Calculated properties

| crystal | system | functional | remark | core-level Zn 2p3/2 binding energy (from the vacuum level of the adsorbate-free surface, calibrated to one measured line) [eV] |
|---|---|---|---|---|
| fluorinated wurtzite ZnO(10-10) slab, 11.9 F per nm² | surface Zn atom (bonded to 3 O and 2 F; 1.4 Å below the adsorbate-free surface's top heavy atom) beside intact adsorbed iPrOH, coverage 0.75 per nm² | PBEsol ΔSCF on r2SCAN+rVV10 geometries | its lab check passed, but had no case like this; the surface is metastable, as it has a lower form; its calibration, in a metal, may not carry over; a bond of the surface opens | 1027.81 |